B3 C1 Hf2 (No. 44) / DFT-PBEsol / formation energy -0.7 eV per atom
RbCuO2 (#15), K-for-Rb substitution, on 1 of 8 sublattice sites / SevenNet-l3i5 (machine-learned potential) / substitution energy -0.1 eV
Co4 Rh1 (No. 187), Ru substitutional on Rh (RuRh), 25% Ru-doped / r²SCAN+rVV10 / density of states within about 0.4 eV of the Fermi level 0.873 states/eV per atom / spin polarisation near the Fermi level -51.85 % / net spin moment of the cell 31.09 μB / largest spin moment on one atom 2.098 μB
Cd2Hg2STe3 (Cm), (010) surface, 4.5 Å film / r²SCAN+D3(BJ) (remark: doubtful: it includes the strain energy of another functional's geometry) / surface energy 0.3 J/m²
Cd1 Ga4 Sb4 Se1 (No. 8) / DFT (r2SCAN) / calculated widest gap near the Fermi level 0.392 eV / calculated gap between filled and empty levels 0.392 eV
Zr2Al3 (Fdd2) / DFT-PBEsol / density of states within about 0.4 eV of the Fermi level 0.589 states/eV per atom
Hf1 Pt3 Se8 (No. 164), neutral Pt vacancy (VPt) (site 2 of 2), 36-atom host supercell / HSE06+D3(BJ) / density of states within about 0.4 eV of the Fermi level 0.228 states/eV per atom
η-AuSn4 (010) surface (No. 68), film 17.6 angstroms in thickness / r²SCAN+D3(BJ)+SOC / work function 4.1 eV
Cu5 Pd4 (110) surface (No. 139), film 5.7 angstroms in thickness / MEAM (force field) / surface energy 1.4 J/m²
Ni1 Si3 V12 (No. 47) / DFT (r2SCAN) / density of states within about 0.4 eV of the Fermi level 1.118 states/eV per atom
Ba1 Cu2 O2 (No. 141) / r²SCAN0 / calculated widest gap near the Fermi level 3.530 eV / calculated gap between filled and empty levels 3.530 eV
RhCo6Pt (P4/mmm) / DFT (r2SCAN) / lattice constant a 3.639 Å / lattice constant c 7.285 Å
Ta3Ru2Al (P4/mmm) / vdW-DF-C09 (remark: doubtful: it includes the strain energy of another functional's geometry) / formation energy -0.2 eV per atom
CuCr5Se8 (I-4m2), neutral Cr vacancy (6-fold site), 28-atom cell / PBEsol+DMFT / largest lasting moment of a d shell in the paramagnet 3.780 μB / largest instantaneous moment of a d shell 3.957 μB
Mg2FeGa3 (P63/mmc), (10-10) surface, 4.5 Å film / DFT (LDA) / net magnetic moment 0.3 μB per atom
MgYPdAu (F-43m) / DFT-PBEsol / volume 19 Å³ per atom